{"formula": "Sr6Y2Al4O15", "sg": "No. 5", "xc": "r2SCANh", "static dielectric constant": 16}
{"formula": "LiLaW2O8", "sg": "P-1", "xc": "r2SCANh", "static dielectric constant": 14}
{"formula": "K3V3O8", "sg": "No. 164", "xc": "r2SCAN, with HSE06's ε∞", "static dielectric constant": 11}
{"formula": "BaAu2SiSe4", "sg": "C2221", "xc": "r2SCAN+rVV10", "static dielectric constant": 12}
{"formula": "ordered In0.25Ga1.75O3", "sg": "No. 2", "xc": "r2SCANh", "static dielectric constant": 10}
{"formula": "LaAuO2", "sg": "No. 166", "xc": "DFT-HSE06", "static dielectric constant": 12}
{"formula": "ZrAuIn", "sg": "No. 216", "xc": "DFT-r2SCAN", "static dielectric constant": 24}
{"formula": "ZnGa2GeN4", "sg": "Pmn21", "xc": "DFT-r2SCAN", "static dielectric constant": 10}